First-principles data

| Compound | Case | Theory | Remark | EB(Ga 2p3/2) (adsorbate-free surface E_vac = 0, calibrated to one experimental line) [eV] |
|---|---|---|---|---|
| bare (010) face of beta-Ga2O3 | surface Ga atom (bonded to 4 O, and to Cl of the adsorbate; 0.3 Å below the adsorbate-free surface's top heavy atom) beside reacted HfCl4 (split into Cl3Hf (on Ga and O) and Cl (on Ga)), adsorption density 0.73 nm⁻² | PBEsol ΔSCF on r²SCAN+rVV10 geometries | its lab check passed, but had no case like this; the surface is metastable, as it has a lower form; its calibration, in a metal, may not carry over; other products may be lower | 1123.04 |
| clean (10-10) surface of GaN | surface Ga atom (bonded to 3 N, and to Pt of the adsorbate; level with the adsorbate-free surface's top heavy atom) beside reacted Pt(MeCp)Me3 (split into C8H13Pt (on Ga and N) and CH3 (on Ga)), adsorption density 1.01 nm⁻² | r²SCAN ΔSCF on r²SCAN+rVV10 geometries | its lab check passed, but had no case like this; its calibration, in a metal, may not carry over; other products may be lower | 1121.53 |